DFT results

Formula, Symmetry, Case, Functional, Density of states N(E) averaged over approximately EF ± 0.4 eV [states/eV per atom]
Ba2MgAg2 intermetallic, P4/mbm, "neutral Ag_i, 30-atom cell", DFT-PBEsol, 0.696
tantalum niobium vanadium silicide Ta3NbV6Si6, Amm2, "W_Ta (next to 5 Si, 2 Ta and 8 V), 1 in 6", DFT-PBEsol, 0.734
CaBi intermetallic, P4/mmm, -, DFT-PBEsol, 0.388
Mg3Zn8Ga, Cm, -, HLE17, 0.290